Computed values

- C5H8NO2⁻ binding to [Ce(H2O)8]³⁺ in water (giving [Ce(C5H8NO2)(H2O)7]²⁺ + H2O), ligand, in any protonation state: L-prolinate: LC-ωPBE-D3(BJ)/SMD//B3LYP-D4 with no outer waters (remark: the same calculation in ωB97M-V/SMD missed its lab check; the method's mean absolute error on like measurements is 10.4 log units) log K for binding at 25 °C 8.3
- a free-standing (110) film of 6 cation layers cut from tetragonal (P42/nmc) ZrO2, indexed on a 3.6 × 3.6 × 5.2 Å cell, with 3 H2O taken up on each face per 26 Å² cell: LDA on r²SCAN+rVV10 geometries (remark: the same calculation in r2SCAN+rVV10 missed its lab check; the bare film is only metastable) average adsorption energy E_ads per H2O molecule, referenced to the clean slab (negative if favourable) -1.802 eV
- NiF2 (110), reaction Ni* + 2 F* + 2 SiH4(g) → Ni vacancy + NiH2(g) + 2 SiH3F(g) at a top Ni atom (originally bonded to 5 F), A = 1.20 nm² per surface cell: rev-vdW-DF2//r²SCAN+rVV10 (remark: r2SCAN+rVV10 missed its lab check on which materials etch; another spin state is close in energy; its electronic state is in doubt) ΔE_rxn per atom removed (overall reaction) 3.78 eV
- amorphous In-Zn oxide (In:Zn = 2:1), O atom (bonded to 4 In at 2.11 to 2.30 Å), defect-free, quenched sample 3: LAK on r²SCAN geometries (remark: such values missed their lab check; a learned potential made the glass) C_Q (e²qQ/h) of ¹⁷O 1.83 MHz
- EtOH adsorbed on GaN(0001), with H on three in four of the top Ga atoms, molecular adsorption, coverage 0.95 nm⁻²: ωB97M-V//r²SCAN+rVV10 (remark: not checked against measurements; the slab has an unscreened polarization field) adsorption energy, negative when adsorption is favourable -1.65 eV
- RhAl (Pm-3m), Sb on Rh's site: RPBE on r²SCAN geometries (remark: not checked against measurements; may not be converged with the cell's size) solution energy of Sb relative to bulk Sb and bulk Rh 5.11 eV
- GaAl3P4 (P-43m), K_i defect, ordered phase of the alloy: r²SCAN Bader charge of the K atom in charge state +1 0.57 e
- gas-phase dissociation Al(NMe2)3 → Al(NMe2)2 + NMe2: CCSD(T)//ωB97X-D3(BJ) (remark: not checked against measurements) bond dissociation energy (BDE) at 0 K 4.02 eV
- IrO2 (P42/mnm), tantalum diffusion via vacancies, substituting for Ir, as a complex with a vacant Ir site: RPBE on r²SCAN geometries (remark: not checked against measurements; a lower path may be missing; activation energies built on it missed their lab check) activation energy for migration in the [001] direction 4.84 eV, upper bound on the barrier to 3D long-range migration, E_m 4.87 eV, energy of the highest solute–vacancy exchange transition state above the lowest-energy solute–vacancy pair 3.25 eV
- SH/H-terminated Ge(100)-(2×1) (one of each per dimer, all SH on the same side of the dimer row), C atom (in C2H5Zn; bonded to 2 H, C and Zn) of the adsorbed product of the step S-H* + ZnEt2 → S-ZnEt* + C2H6, surface coverage 0.78 nm⁻²: PBEsol ΔSCF on r²SCAN+rVV10 geometries (remark: not checked against measurements; the product may have lower forms) C 1s core-level shift vs. C bonded to 2 H, C and Zn in gas-phase ZnEt2 -1.08 eV
- Si0.5Ge0.5(100)-(2×1), with one Cl on each dimer atom, etch step (*Si)SiCl3 → *SiCl + SiCl2(g) (SiCl2 leaving; once the site has reacted with 2 HCl), at the Si that starts bonded to Cl at 2.04, Cl at 2.04, Cl at 2.04 and Si at 2.38 Å, whose 2.04 Å bond breaks, whose 2.38 Å bond breaks, 1.22 nm² cell: transition-state theory on HSE06-D3(BJ)//r²SCAN+rVV10 with a ωB97M-V cluster correction (remark: r2SCAN+rVV10 missed its lab check on barriers; includes the strain of a crowded layer; one random arrangement of the alloy) log10 of the barrier-crossing rate constant in s⁻¹ at 25 °C -15.7, log10 of the barrier-crossing rate constant in s⁻¹ at 250 °C -3.3, log10 of the barrier-crossing rate constant in s⁻¹ at 600 °C 3.3
- the reaction HCOOH* → COOH* + H* on Rh(211) precovered with 9.4 CO per nm², 1.07 nm² cell: rev-vdW-DF2 (remark: this method missed its lab check on clean surfaces' barriers; the layer rearranges into a higher form than its reference, and a lower one may exist; the barrier may be too high, as the path starts above the reactants' lowest state) activation energy of the reverse reaction from the separately adsorbed products 0.84 eV
- Si on Hf's site near the interface of orthorhombic Hf0.5Zr0.5O2(100) on amorphous SiO2, 6.3 Å into the orthorhombic Hf0.5Zr0.5O2 from interface 1, at a site bonded to 7 O: TASK (remark: one site in one model; a metastable level in HSE06; involves a charge at which the stack's own anions bond to each other; the same calculation in HSE06 missed its lab check) thermodynamic transition level (+2/+1) with respect to the valence band maximum of orthorhombic Hf0.5Zr0.5O2 0.25 eV
- amorphous In-Zn oxide (In:Zn = 1:2), O atom (bonded to 1 In and 3 Zn; 2.95 Å from the defect) at an O vacancy (charge +2; the missing O was bonded to 1 In and 3 Zn; nearest metals Zn at 1.8 Å, In at 2.5 Å, Zn at 2.5 Å, Zn at 2.6 Å and In at 3.3 Å): LAK on r²SCAN geometries (remark: such values missed their lab check; a learned potential made the glass; includes a lasting rearrangement of the glass; the sign means little, as η is near 1) C_Q (e²qQ/h) of ¹⁷O -1.89 MHz
- pristine (111) facet of Pt, ordered monolayer of the phosphonic acid C6H7O3P (R-PO(OH)2 → RPO3H* + ½ H2, R = phenyl), coverage 5 molecules nm⁻², 2 per surface cell: BEEF-vdW on rev-vdW-DF2 geometries (remark: not checked against measurements) work function of the unfunctionalized surface 5.91 eV
- TiN(111), with a full layer of NH in the places of the next N, band of the N-H stretch of weakly hydrogen-bonded NH bonded to three Ti (4 modes per cell) at the reacting site after the step N-H* + MoO2Cl2 → N-MoO2Cl* + HCl, 0.9 nm² cell: rev-vdW-DF2 (remark: not checked against measurements; an idealized termination; the product may have lower forms) infrared band strength per cell for out-of-plane polarisation 51 km/mol
- pristine copper (100) substrate, C atom (in C2H5; bonded to 3 H and C) of the adsorbed product of the step ZnEt2 → ZnEt* + Et*, surface coverage 0.99 nm⁻²: PBEsol ΔSCF on r²SCAN+rVV10 geometries (remark: its lab check passed, but had no case like this; the product may have lower forms) C 1s binding energy (referenced to the Fermi level, calibrated to one measured line) 284.20 eV
- surface reaction of adsorbed WCl6 with adsorbed H, giving adsorbed WCl5 and HCl, on Si-terminated tetragonal WSi2(112) carrying 7.2 pre-adsorbed H per nm², lateral cell area: 1.24 nm²: rev-vdW-DF2 (remark: the layer rearranges into a higher form than its reference, and a lower one may exist) W-Cl bond length in the transition state (breaking bond) 3.63 Å, Cl–H distance in the transition state, forming bond 1.39 Å, imaginary frequency of the transition state (magnitude, rigid slab) 81 cm-1, net adsorbate charge at the transition state from Bader analysis -0.76 e, ZPE difference between transition state and initial state -0.07 eV
- a shorted capacitor of polar (Pca21) Hf0.5Zr0.5O2 (001) between RuAl(110) electrodes, 8 cation planes thick, ordered alloy, CsCl-type RuAl strained to fit the film, abrupt single-domain model, polarization counted from cubic fluorite, with 1/2 H added for each outermost cation at its top interface, polarized away from the top interface: PBEsol on r²SCAN+rVV10 geometries (remark: the same calculation in HSE06 missed its lab check) conduction-band offset from the electrode Fermi level (P away from the interface) 1.30 eV, electron Schottky barrier height with polarization pointing toward the interface 1.48 eV, p-type Schottky barrier with polarisation pointing away from the interface 2.74 eV, hole injection barrier at the electrode to which the polarization points 2.57 eV
- zinc-blende GaP, Sn_P defect, spin state with total moment 1 μB for defect charge 0 and 0 μB for defect charge -1: DD-r²SCAN ΔQ in the one-dimensional configuration coordinate diagram (0/-1) 1.87 amu^½ Å, largest atom displacement on changing charge state, 0/-1 0.10 Å
- adsorbate-free monoclinic HfO2(-111), band of the Si-O stretch of O bonded to two Hf and Si (one mode per cell) at the reacting site after the step SiCl4 → SiCl3* + Cl*, A_cell = 1.3 nm²: rev-vdW-DF2 (remark: the product may have lower forms) mean bond length ⟨r⟩ of the stretching bonds 1.618 Å
- β-phase Si3N4 (0001) surface with areal densities of 6.0 NH2/nm² and 6.0 NH/nm², band of the Si-N stretch of NH2 bonded to Si (mixed with the motion of the slab's own bonds; one mode per cell) at the reacting site before the step N-H* + B2H6 → N-B2H5* + H2, A_cell = 1.5 nm²: GGA-PBEsol (remark: not checked against measurements) infrared band strength per cell for out-of-plane polarisation 13 km/mol
- clean NiAl(110) surface, ordered monolayer of the carboxylic acid C12H24O2 (R-COOH → RCOO* + ½ H2, R = undecyl), coverage 3.46 molecules nm⁻², 2 per surface cell: rev-vdW-DF2 (remark: not checked against measurements) energy change per molecule on reaction of the gas with the uncoated surface (negative if energy is released) -2.29 eV, reaction energy per unit area relative to the uncoated surface and gas-phase molecules (negative = favorable) -7.9 eV/nm², work function of the unfunctionalized surface 4.89 eV
- amorphous In-Ga-O with In:Ga = 2:1, O atom (bonded to 3 In and 1 Ga at 2.04 to 2.25 Å), sample 3, generated by quenching, no defect introduced: r²SCAN with semicore states (remark: such values missed their lab check; a learned potential made the glass; the sign means little, as η is near 1) C_Q (e²qQ/h) of ¹⁷O 2.07 MHz
- interstitial H near the interface of monoclinic ZrO2(001) on amorphous SiO2, 0.1 Å into the amorphous SiO2 from interface 1, bonded to 1 O at charge +1, bonded to 1 Si + 1 Zr at charge -1, Fermi level at the VBM of monoclinic ZrO2, against H2 molecules: HISS (remark: one site in one model; the H stays a proton, with its electrons on the stack's own atoms; a charge may be bound only by the small cell; not checked against measurements) defect formation energy in charge state 0 1.60 eV
- Si2Cl6* → SiCl2SiCl3* + Cl* on Ni/Si-terminated NiSi(111) with 2.6 preadsorbed PF3 per nm², lateral cell area: 1.16 nm²: optB88-vdW//rev-vdW-DF2 (remark: the same calculation in rev-vdW-DF2 missed its lab check on clean surfaces' barriers; the saddle is mainly another motion than the bond's breaking) activation barrier relative to the adsorbed reactant 0.58 eV, apparent activation energy relative to the gas-phase reactant -0.09 eV, TS energy shift, covered minus clean surface, gas-referenced 0.17 eV
- Hf adatom on a free-standing 1H-MoTe2 monolayer containing a single top-layer Te vacancy: RPBE on r²SCAN+rVV10 geometries (remark: not checked against measurements; assumes that the spin changes freely; leaving the opening costs more) through-layer migration barrier for an atom landing on the upper face, relative to its landing site 2.50 eV, energy barrier for penetration through the sheet from below, measured from the landing site 2.45 eV
- zinc at the coincidence-lattice interface between Ru(0001) and the Ta-terminated (0001) face of WC-type TaN, 1 solute per 1.01 nm², 16:13 surface unit cell match, twist angle 13.9°, TaN strain 2.2% and 2.2%: r²SCAN (remark: not checked against measurements; an idealized interface, with no sites tried inside the TaN; the host has moments that may be an artifact; the conductor would break within itself first) E_seg^FS, solute from a bulk substitutional site in Ru to the TaN fracture surface (negative = binding) -1.25 eV
- V2AlC (P63/mmc), iron diffusion via vacancies, substituting for Al, as a complex with a vacant Al site: RPBE on r²SCAN geometries (remark: not checked against measurements) solute–vacancy binding energy (positive = attractive) -0.07 eV
- amorphous Ga-Zn oxide (Ga:Zn = 1:2), O atom (bonded to 2 Ga and 2 Zn at 1.90 to 2.05 Å), defect-free, quenched sample 6: r²SCAN with semicore states (remark: such values missed their lab check; a learned potential made the glass) C_Q (e²qQ/h) of ¹⁷O 2.69 MHz
- first-order saddle point on the gas-phase protolysis pathway from Ta(CH3O)3Cl2 + CH3OH to Ta(CH3O)4Cl + HCl, via the spin-singlet route: ωB97X-D3(BJ) Ta-Cl distance (breaking bond) 2.96 Å, Mayer bond index of the breaking Ta···Cl bond 0.29, H-O distance (breaking bond) 1.59 Å, Mayer bond index of the breaking H···O bond 0.13, forming Ta–O bond length 1.99 Å, MBO of the forming Ta–O bond 0.83
- the sublimation 1/2 Mg2(tBu)4(s) → MgC8H18(g), molecular crystal, space group P21/c, 4 formula units per primitive cell: PBE0-D4//rev-vdW-DF2 (remark: the same calculation in rev-vdW-DF2 missed its lab check on differences between like compounds) static energy of sublimation ΔE_sub, phonons and molecular vibrations excluded 110.6 kJ mol⁻¹, heat of sublimation at 298 K (approximated as static energy − 2RT) 105.7 kJ mol⁻¹